First-principles data

Compound	Case	Functional	Remark	Built-in potential V_bi (n-type Schottky barrier at the top electrode minus that at the bottom, at D = 0) [V]
short-circuited Mo(110)/ZrO2(001)/Mo(110) capacitor with a polar Pca2_1 film	8 cation planes thick, bcc Mo strained to fit the film, abrupt single-domain model, polarization counted from cubic fluorite, with 1 O added for each outermost cation at its top interface	r2SCAN+rVV10	not checked against measurements; such voltages were far off in lab checks, mostly with the wrong sign	0.17